HfZr3CN3 [No. 38] / r2SCAN / DOS within ~0.4 eV of E_F: 0.264 states/eV per atom
Ag2Ni2Cd3Sn3 [No. 6] / PBE / DOS within ~0.4 eV of E_F: 0.375 states/eV per atom
Ti4Co7Ge6 [No. 229], substitutional platinum on the cobalt site (PtCo) (6-fold site), 1/14 substitution / PBE (remark: doubtful) / DOS within ~0.4 eV of E_F: 0.654 states/eV per atom
Ta2W2Ge3Si5 [No. 6], substitutional aluminum on the silicon site (AlSi) (site 4 of 5), 10% Al substitution / rSCAN / DOS within ~0.4 eV of E_F: 0.250 states/eV per atom
manganese diboride [No. 191], neutral interstitial nitrogen (N_i), 24-atom simulation cell / vdW-DF-cx / DOS within ~0.4 eV of E_F: 0.460 states/eV per atom / spin polarisation near the Fermi level: -7.54 % / total spin magnetic moment of the cell: 0.852 μB / largest atomic spin magnetic moment: 2.050 μB
VTaNbC3 [P3m1], neutral Ta-on-Nb antisite, 24-atom cell / PBEsol / DOS within ~0.4 eV of E_F: 0.390 states/eV per atom
Ti2Cd [No. 139], neutral vacancy on the cadmium sublattice (VCd), 27-atom simulation cell / PBE / DOS within ~0.4 eV of E_F: 0.840 states/eV per atom
GeSi3C3Sn [No. 156], neutral vacancy on the carbon sublattice (VC) (site 1 of 3), 32-atom simulation cell / r2SCAN / DOS within ~0.4 eV of E_F: 0.092 states/eV per atom